Task: estimate the r²SCAN result for TaAlSr4O8(101) surface (Cmmm) (outermost layer TaAlSr4O8, subsurface TaAlSr4O8, from the bulk band edges).
Answer: electron affinity 0.58 eV

Task: estimate the r2SCAN+rVV10 result for C8H9CoNO6(010) surface (P-1) (outermost layer N, subsurface H, from the bulk band edges).
Answer: electron affinity 3.72 eV

Q: What does HSE06 give for the (001) surface of chalcopyrite ZnSnN2 (I-42d) (ending in Sn (out of ZnSn) over 2 N, from the bulk band edges)?
A: The electron affinity is 4.50 eV.

Task: estimate the HSE06 result for AlIn2N3(110) surface (Cmc21) (outermost layer InAlN, subsurface N, from the bulk band edges).
Answer: electron affinity 4.01 eV

Q: What does r2SCAN+U give for the (010) surface of Ca2NiWO6 (P21/c) (ending in O over O, from the bulk band edges)?
A: The electron affinity is 3.43 eV.

Q: What does r2SCAN+U give for VTi2O4(010) surface (Fdd2) (outermost layer 2 O, subsurface Ti2V, from the bulk band edges)?
A: The electron affinity is 3.36 eV.

Q: What does HSE06 give for the (110) surface of Cd2OS (I-42d) (ending in Cd over OS, from the bulk band edges)?
A: The electron affinity is 5.12 eV.

Task: estimate the HSE06 result for Ge4SeS3(001) surface (P-1) (outermost layer 2 Ge, subsurface SeS, from the bulk band edges).
Answer: electron affinity 3.44 eV